Calculated properties

Crystal	System	Functional	Remark	Result
ZrO2(-111) (monoclinic, clean surface)	C atom (in C3H7O; bonded to 3 H and C; one of 2 alike) of reacted Ti(OiPr)4 (split into C9H21O3Ti (on O and Zr) and C3H7O (on Zr)), at a coverage of 0.56/nm²	r2SCAN on r2SCAN+rVV10 geometries	other products may be lower	ground-state Bader charge of C 0.05 e; q_Bader(C) with the core hole (hole charge included) -1.10 e; gain in QTAIM electron population of the adsorbate due to the core hole (exaggerates the charge transfer) 0.14; CLS_max − CLS_min for C 1s over like atoms (initial state) 0.25 eV
clean Cu(111)	C atom (in CO; bonded to O, and to 3 Cu of the surface; one of 2 alike) of the adsorbed product of the step Co(C5H5)(CO)* → Co(C5H5)* + CO* (earlier: CoCp(CO)2 dissociates at its bond to CO), at a coverage of 1.14/nm²	r2SCAN on r2SCAN+rVV10 geometries	may be in another magnetic state; the product may have lower forms	ground-state Bader charge of C 0.70 e; q_Bader(C) with the core hole (hole charge included) 0.00 e; gain in QTAIM electron population of the adsorbate due to the core hole (exaggerates the charge transfer) 1.19
amorphous HfO2 with 6.7 OH per nm²	C atom (bonded to 3 H and N; one of 6 alike) of intact adsorbed Al(NMe2)3, coverage 0.84 per nm²	r2SCAN on r2SCAN+rVV10 geometries	one small patch, and a learned potential made the glass; at best metastable, as a reacted form is lower	ground-state Bader charge of C 0.25 e; q_Bader(C) with the core hole (hole charge included) -0.79 e; gain in QTAIM electron population of the adsorbate due to the core hole (exaggerates the charge transfer) 0.11; CLS_max − CLS_min for C 1s over like atoms (initial state) 0.17 eV
amorphous Al2O3 surface at a coverage of 7.2 OH per nm²	C atom (in a molecule with no bond to the surface; bonded to 2 H, C and Ru; one of 2 alike) of intact adsorbed tricarbonyl(2,3-dimethylbutadiene)ruthenium, at a coverage of 0.90/nm²	r2SCAN on r2SCAN+rVV10 geometries	one small patch, and a learned potential made the glass; the surface is metastable, as it has a lower form	ground-state Bader charge of C -0.13 e; q_Bader(C) with the core hole (hole charge included) -1.22 e; gain in QTAIM electron population of the adsorbate due to the core hole (exaggerates the charge transfer) 0.06
amorphous SiO2 with 4.1 F per nm²	C atom (bonded to 2 H and 2 C; C-C 1.52 to 1.53 Å) of intact adsorbed BuPO3H2, coverage 0.69 per nm²	r2SCAN on r2SCAN+rVV10 geometries	one small patch, and a learned potential made the glass; the surface is metastable, as it has a lower form	ground-state Bader charge of C 0.07 e; q_Bader(C) with the core hole (hole charge included) -1.04 e; gain in QTAIM electron population of the adsorbate due to the core hole (exaggerates the charge transfer) 0.06
bare TiN(100)	C atom (in C2H6N; bonded to 3 H and N; one of 2 alike) of the adsorbed product of the step ZrCp(NMe2)3 → Zr(C5H5)(NMe2)2* + NMe2*, coverage 0.86 per nm²	r2SCAN on r2SCAN+rVV10 geometries	the program warned about the relaxation's electronic state; the product may have lower forms	ground-state Bader charge of C 0.36 e
pristine (10-10)-oriented slab of wurtzite-phase ZnO	C atom (in CHO2; bonded to H and 2 O) of reacted HCOOH (split into CHO2 (on Zn) and H (on O)), at a coverage of 0.75/nm²	r2SCAN on r2SCAN+rVV10 geometries	other products may be lower; less sure, as electrons probably drifted into a level that the hole pulls down	q_Bader(C) with the core hole (hole charge included) 0.48 e; gain in QTAIM electron population of the adsorbate due to the core hole (exaggerates the charge transfer) 0.42
excess carbon atom in a-Ta50C25N25	single model, ground-state site, Ta neighbours (2.07, 2.28, 2.31, 2.35, 2.44 Å)	r2SCAN	a most stable site has a host atom moved to another place, and a lower one may have been missed; a learned potential made the glass	q_Bader(C) -1.72 e; C partial volume (approx.) 0.7 Å³; maximum host-atom displacement (N atom) 3.62 angstrom
clean Ta(110)	C atom (in C8H13Pt; bonded to H and 2 C, and to 2 Ta of the surface) of reacted Pt(MeCp)Me3 (split into C8H13Pt (on Ta) and CH3 (on Ta)), at a coverage of 0.81/nm²	r2SCAN on r2SCAN+rVV10 geometries	other products may be lower	ground-state Bader charge of C -0.50 e; q_Bader(C) with the core hole (hole charge included) -1.24 e; gain in QTAIM electron population of the adsorbate due to the core hole (exaggerates the charge transfer) 0.76
clean Cu2O(111)	C atom (in C5HF6O2; bonded to 3 F and C; one of 2 alike) of reacted hexafluoroacetylacetone (enol) (split into C5HF6O2 (on Cu) and H (on O)), at a coverage of 0.81/nm²	r2SCAN on r2SCAN+rVV10 geometries	another termination may be more stable; the surface is metastable, as it has a lower form; includes a rearrangement of the slab; other products may be lower	ground-state Bader charge of C 1.86 e
hydroxylated (0001) slab of hexagonal La2O3 (OH coverage: 10.0 nm⁻²)	C atom (in C7H11HfN; bonded to H, 2 C and Hf; one of 5 alike) of the adsorbed product of the step O-H* + O-Hf(C5H5)(NMe2)2* → (O)2Hf(C5H5)(NMe2)* + HNMe2 (earlier: HfCp(NMe2)3 binds at O-H and loses NMe2 as HNMe2), at a coverage of 0.83/nm²	r2SCAN on r2SCAN+rVV10 geometries	one of several forms of this termination; the surface is metastable, as it has a lower form; the product may have lower forms; a little less sure, as it converged slowly	q_Bader(C) with the core hole (hole charge included) -1.26 e; gain in QTAIM electron population of the adsorbate due to the core hole (exaggerates the charge transfer) 0.20
clean Mo(110)	C atom (bonded to 2 H, C and Si) of intact adsorbed Si(nPr)(OMe)3, at a coverage of 0.65/nm²	r2SCAN on r2SCAN+rVV10 geometries	at best metastable, as a reacted form is lower	ground-state Bader charge of C -0.76 e